Mg2SnGeO6 (space group R3), at 2 GPa / DFT (PBEsol) / minimum optical phonon frequency ω_min at the Γ point (imaginary modes negative): 171.1 cm⁻¹
ordered Mg0.5Cd0.5S0.5Se0.5 (space group P3m1, #156), (10-10)-plane biaxial strain: +1.2% / DFT (PBE) / minimum optical phonon frequency ω_min at the Γ point (imaginary modes negative): 59.18 cm⁻¹
cubic LaAlO3 (space group Pm-3m), -2% biaxial strain in the (111) plane / PET-OMat-S (machine-learned potential) / minimum optical phonon frequency ω_min at the Γ point (imaginary modes negative): 136.9 cm⁻¹
rhombohedral BaTiO3 (space group R3m), +1% uniaxial strain along [0001] / DFT (PBE) / minimum optical phonon frequency ω_min at the Γ point (imaginary modes negative): 152.8 cm⁻¹ / mean clamped-ion dielectric constant: 5.425 / long-wavelength refractive index n_∞ averaged over polarisation directions: 2.329 / double refraction (n_e − n_o): -0.152 [measured: unstrained BaTiO3 (P4mm): electronic permittivity 5.4, refractive index 2.39 (single crystal, wavelength not explicitly stated); unstrained BaTiO3 (tetragonal, P4mm): size of the birefringence 0.055 (single crystal, at 589 nm, 298 K)]
B2NP (space group R3m, #160) / r2SCAN meta-GGA / minimum optical phonon frequency ω_min at the Γ point (imaginary modes negative): 307.2 cm⁻¹
Ge3C (space group P-4m2, #115) / DFT-LDA / minimum optical phonon frequency ω_min at the Γ point (imaginary modes negative): 98.63 cm⁻¹
HfTeO4 (space group Cmmm, #65) / SevenNet-l3i5 (machine-learned potential) / minimum optical phonon frequency ω_min at the Γ point (imaginary modes negative): -296.1 cm⁻¹
WTeSe, 2D sheet, in-plane strain: +0.75%, biaxial / DFT (PBEsol) / minimum optical phonon frequency ω_min at the Γ point (imaginary modes negative): 80.06 cm⁻¹
Cu3Au-type PtCu3 / optB88-vdW / minimum optical phonon frequency ω_min at the Γ point (imaginary modes negative): 128.8 cm⁻¹
BaGaGeH (space group P3m1) / r2SCAN meta-GGA / minimum optical phonon frequency ω_min at the Γ point (imaginary modes negative): 100.8 cm⁻¹
CsBa2AsCl2 (space group P-6m2, #187) / MACE-MPA-0 (machine-learned potential) / minimum optical phonon frequency ω_min at the Γ point (imaginary modes negative): 32.74 cm⁻¹
Sr2NbTiO6 (space group I4/m, #87) / DFT (PBEsol) / minimum optical phonon frequency ω_min at the Γ point (imaginary modes negative): 21.81 cm⁻¹
ThTc2Si2 (space group I4/mmm), +1.6% biaxial strain in the (001) plane / DFT (PBEsol) / minimum optical phonon frequency ω_min at the Γ point (imaginary modes negative): 90.03 cm⁻¹
ordered HgTe0.25Se0.75 (space group P-43m, #215) / PET-OMat-S (machine-learned potential) / minimum optical phonon frequency ω_min at the Γ point (imaginary modes negative): 19.61 cm⁻¹
TiSn3S8 (space group R-3m, #166) / SevenNet-l3i5 (machine-learned potential) / minimum optical phonon frequency ω_min at the Γ point (imaginary modes negative): 51.97 cm⁻¹
BiSbSeTe2 (space group Pm, #6) / PET-OMAD-S+D3(BJ) (machine-learned potential) / minimum optical phonon frequency ω_min at the Γ point (imaginary modes negative): 37.99 cm⁻¹